Formula	Space group	System	Method	Remark	Result
Mo$_{3}$Ta$_{4}$	I4/mmm, no. 139	uniaxial [100] strain of +2%	r²SCAN-L	-	volume 17.1 Å3/atom
gamma-cesium lead triiodide	Pnma, no. 62	(001) biaxial strain, ε = -0.75%	PBEsol	-	energy relative to the unstrained structure 0.611 meV/atom; average in-plane normal stress (+ tensile, − compressive) -0.190 GPa
Ag$_{2}$Te$_{2}$S	C2/m, no. 12	+3% [010] uniaxial strain, lateral dimensions fixed	r²SCAN	-	avg. NN distance r$_{NN}$ 2.582 Å; shortest S–neighbor distance in the first coordination shell 2.429 Å; longest S–X distance (X = first-shell neighbor) 2.747 Å
AlGa$_{7}$TeSe$_{7}$	P3m1, no. 156	-	LDA	doubtful: it includes the strain energy of another functional's geometry	heat of formation -0.53 eV per atom
PdPt$_{4}$MgSb	P4/mmm, no. 123	under biaxial strain of +1.5% in the (001) plane, other dimensions fixed	HSE06	-	calculated bandgap energy 0.00 eV
WSSe	Pm, no. 6	+2.25% [001] uniaxial strain, lateral dimensions fixed	r²SCAN+D3(BJ)	-	m$_{h}$* (harmonic average over directions) 0.800 mₑ
AlIn$_{5}$P$_{4}$As$_{2}$	P3m1, no. 156	-	HSE06	-	calculated smallest valence-to-conduction band gap at the same k-point 1.030 eV; m$_{h}$* (harmonic average over directions) 0.192 mₑ
Au$_{4}$NiY	F-43m, no. 216	-	WC	-	density of states within about 0.2 eV of the Fermi energy 0.675 states/eV per atom
YTeF	P6$_{3}$/mmc, no. 194	-	SevenNet-0 (machine-learned potential)	-	volume 24.9 Å3/atom
SnCo$_{2}$Mg	P4/mmm, no. 123	-	r²SCAN	-	θ$_{D}$^el 440.1 K
Bi$_{2}$LuY	P4/mmm, no. 123	in the YUBi$_{2}$ lattice	HSE06	without LO-TO splitting	maximum zone-center phonon frequency (no LO-TO splitting) 129 cm^-1
C$_{8}$H$_{6}$Se$_{2}$	P2$_{1}$/c, no. 14	in the C$_{8}$H$_{6}$S$_{2}$ lattice	PBEsol+D3(BJ)	-	calculated smallest valence-to-conduction band gap at the same k-point 2.320 eV